DFT results

[r²SCAN+rVV10] O4 Pd1 Sb1 in Cmmm: theoretical density = 7.02 g/cm^3, energy relative to competing phases = 33 meV/atom, E_coh per atom = 4.16 eV per atom, electronic density of states at the Fermi level N(E_F) = 0.18 per eV per atom
[r2SCAN meta-GGA] HfMnNi₄ intermetallic in F4̄3m: theoretical density = 10.27 g/cm^3, energy relative to competing phases = 25 meV/atom, E_coh per atom = 5.11 eV per atom, electronic density of states at the Fermi level N(E_F) = 0.81 per eV per atom
[the RPA on formation and cohesion (on r²SCAN's orbitals)] CuAu₂NbTe₄ (copper gold niobium telluride) in P4̄2m: E_coh (RPA) = 3.47 eV per atom, random-phase-approximation (RPA) formation energy = -0.265 eV per atom
[HSE06 hybrid DFT] defect chalcopyrite HgGa2S4 in I-4: theoretical minimum direct energy gap = 2.70 eV; vs measured: smallest direct gap = 2.84 eV (thiogallate, 300 K, optical)